Computed values

AuCuAl in Ama2 / rev-vdW-DF2 / computed bandgap energy 0.0 eV
orthorhombic Ti4Ru3Ag in Pmmm, #47, lattice fixed to that of Ti4Ru3Cu / optB88-vdW / density of states within about 0.2 eV of the Fermi energy 0.645 states/eV per atom
In3BN2SbP in Cm / PET-OMAD-S (machine-learned potential) (remark: without LO-TO splitting) / ω_max(Γ) 851 cm-1
InGa2AlO6 in R-3, -0.75% biaxial strain in the (0001) plane / DD-RSH-CAM / computed bandgap energy 6.2 eV
Ba2CrVSO5 in I4mm, on the lattice of Ba2CrNbSO5 / HSE06 hybrid DFT / total magnetic moment per atom 0.3 μB per atom
TaRu2In in Fm-3m / r2SCAN meta-GGA / compression modulus 243 GPa
orthorhombic Mg2GaSi in Amm2, #38, ε_[100] = -1.5%, uniaxial / HSE06 hybrid DFT (remark: without LO-TO splitting) / ω_max(Γ) 344 cm-1
monoclinic MgGeP2O8 in C2/m, #12 / r2SCAN-L (remark: doubtful) / hole effective mass m_h* harmonically averaged over directions 1.960 m₀